According to transition-state theory on rev-vdW-DF2//r2SCAN+rVV10, the reaction O-Zr(NEtMe)3* + NH3 → O-Zr(NH2)(NEtMe)2* + HNEtMe (co-reactant's ligand exchange; following O-H* + Zr(NEtMe)4 → O-Zr(NEtMe)3* + HNEtMe; the grafted Zr is bonded to one O and one OH of the surface) on hydroxylated α-cristobalite SiO2(101) with 4.9 single silanols per nm² (surface cell area 1.63 nm²) (remark: r2SCAN+rVV10 missed its lab check on barriers; a lower path may exist; the products lie above the transition state) has a log10 of the rate constant of crossing the barrier in s⁻¹ (from the adsorbed state, 300 °C) of 7.3 and a log10 of the rate constant of crossing the barrier in s⁻¹ (from the adsorbed state, 400 °C) of 8.1.